Computed values

## alpha-gallium oxide, Y$_\text{Ga}$ center, sublattice concentration 1/16
DFT (PBEsol) results
energy of substitution: -3.23 eV

## rock-salt lead selenide, S$_\text{Se}$ center, sublattice concentration 1/16
r²SCAN+rVV10 results
energy of substitution: -0.04 eV

## ZrTiNbN3 (I4mm), V substituting for Ti, 1 in 5
MACE-MPA-0 (machine-learned potential) results
energy of substitution: 1.40 eV

## ordered PbS$_{0.4}$Se$_{0.6}$ (#12), Al$_\text{Pb}$ center (next to 3 S and 3 Se), sublattice concentration 1/15
DFT (PBE) results
energy of substitution: 0.27 eV